Simulation summary

[r²SCAN+rVV10] C10H14CoN4O8 (P-1): first-neighbor distance r(O–H) = 0.97 angstrom, first-neighbor distance r(C–H) = 1.08 angstrom, first-neighbor distance r(C–O) = 1.25 angstrom, first-neighbor distance r(C–N) = 1.33 angstrom, first-neighbor distance r(Co–N) = 2.07 angstrom